Computed values

We ran DFT-PBEsol on Pb7Si4Sn5 [P3m1] and found that its calculated density is 6.771 g/cm³, its nearest-neighbor distance averaged over all atoms is 2.728 Å, its lattice constant a is 4.480 Å, its unit-cell parameter c is 30.43 Å and its average Pb-site bond length (4 nearest neighbors) is 2.859 Å.
We ran DFT-PBEsol on Co12NbTi3 [Cmmm] (under an applied pressure of 10 GPa) and found that its near-Fermi-level density of states (DOS, window half-width ≈ 0.4 eV) is 1.191 states/eV per atom.
When tetragonal zirconia (biaxially strained by +3% in the (110) plane) is calculated with DFT-PBEsol, the computed minimum vertical band gap is 3.900 eV. In the lab, ZrO2 (tetragonal, P42/nmc) shows a smallest direct gap of 5.87 eV (film, nanostructure, 5 nm layers in Al2O3 nanolaminate, Al2O3 absorption subtracted, optical transmission and reflection).
When BGaNP [P3m1] (under an applied pressure of 0.5 GPa) is calculated with r²SCAN+rVV10, the near-Fermi-level density of states (DOS, window half-width ≈ 0.2 eV) is 0.136 states/eV per atom.
We ran PET-OMat-S (machine-learned potential) on KP4Sc3V [P-43m] (biaxially strained by -1.2% in the (001) plane) and found that its average volume per atom is 27.3 Å³/atom.
We ran DFT (LDA) on cristobalite-type boron phosphate and found that its Voigt–Reuss–Hill shear modulus is 62.21 GPa, its modulus of elasticity (Hill average) is 139.8 GPa, its elastic stiffness constant C11 is 148.3 GPa, its elastic stiffness constant C12 is -35.06 GPa and its elastic stiffness constant C13 is 51.92 GPa.
When MgPbS3Sn [I4mm] is calculated with PET-OMAD-S (machine-learned potential), the lowest ω_opt(Γ) (< 0 if imaginary) is -43.02 cm-1.
We ran PET-OMat-S (machine-learned potential) on NbWMoSi6 [I4mm] and found that its ΔHf is -0.42 eV atom⁻¹.
We ran DFT-PBEsol on a sheet of VSeTe (remark: doubtful) and found that its E_vac − EF is 4.90 eV.
We ran DFT-PBEsol on ordered Mg0.5Zn1.5BeSe3 [P31m] and found that its computed energy gap is 2.19 eV.
When silver bifluoride [R-3m] is calculated with DFT-PBEsol, the ΔHf is -1.27 eV atom⁻¹.
We ran PBE+D3 on bcc silver and found that its near-Fermi-level density of states (DOS, window half-width ≈ 0.2 eV) is 0.282 states/eV per atom and its mean magnitude of the group velocity on the Fermi surface is 13.74 10⁵ m/s.
We ran MACE-MPA-0 (machine-learned potential) on BaSr2Sn3O9 [Cmmm] and found that its bulk elastic modulus is 137 GPa.
When MoSSe [P-6m2] is calculated with DFT (LDA), the computed minimum vertical band gap is 0.974 eV.
When Cd3SSeTe [P3m1] (fixed Hg3SSeTe cell) is calculated with SevenNet-0 (machine-learned potential), the bulk elastic modulus is 35 GPa.
When Cl6CuInTl2 [P-3m1] is calculated with hybrid DFT (HSE06), the computed energy gap is 2.92 eV.
When BiMg2SbYb [P3m1] is calculated with DFT-PBE, the lattice constant a is 4.719 Å, the calculated density is 6.252 g/cm³, the nearest-neighbor distance averaged over all atoms is 2.976 Å and the distance from magnesium to the closest atom in its first coordination shell is 2.888 Å.
We ran DFT-PBEsol on CsCl-type LiAu [Pm-3m] and found that its near-Fermi-level density of states (DOS, window half-width ≈ 0.2 eV) is 0.246 states/eV per atom and its mean magnitude of the group velocity on the Fermi surface is 11.09 10⁵ m/s.
When Al3AuLa [I4mm] (under an applied pressure of 1.5 GPa) is calculated with r²SCAN+rVV10, the average volume per atom is 20.3 Å³/atom.
We ran DFT-PBEsol on Nb6NiZn [Pm-3] and found that its calculated density is 8.736 g/cm³, its nearest-neighbor distance averaged over all atoms is 2.562 Å, its lattice constant a is 5.060 Å and its average Nb-site bond length (14 nearest neighbors) is 2.940 Å.
When a 2D form of AgBiCl4 (fixed NaBiCl4 cell) is calculated with RPBE+D3, the IP is 6.12 eV.
When calcium digermanide [R-3m] (fixed CaSi2 cell) is calculated with PBE+D3(BJ), the DOS at EF is 0.152 states/eV per atom.
When ordered Mg0.25Zn0.75S0.5Se0.5 [P3m1] (under an applied pressure of 4 GPa) is calculated with GW (G₀W₀@PBE), the computed energy gap is 3.17 eV.
When LiMn8O16 [P1] is calculated with PBE+U, the lattice constant a is 5.827 Å, the b-axis lattice constant is 5.918 Å and the unit-cell parameter c is 8.248 Å.